{"formula": "amorphous SiO2 with 4.1 OH per 100 Å² of surface", "case": "reaction OH* + Hthd → thd* + H2O (Hthd = 2,2,6,6-tetramethyl-3,5-heptanedione (enol)), 1.45 nm² cell, gas at 10 Pa", "xc": "transition-state theory on ωB97M-V//r2SCAN+rVV10", "remark": "r2SCAN+rVV10 missed its lab check on sticking probabilities; one patch of a glass that a learned potential made; the slab has a lower form", "log10 of the net rate per site in s⁻¹ at 150 °C, ignoring competing reactions": -3.2, "log10 of the net rate per site in s⁻¹ at 250 °C, ignoring competing reactions": -2.7, "log10 of the net rate per site in s⁻¹ at 350 °C, ignoring competing reactions": -2.7, "log10 of the net rate per site in s⁻¹ at 450 °C, ignoring competing reactions": -2.6}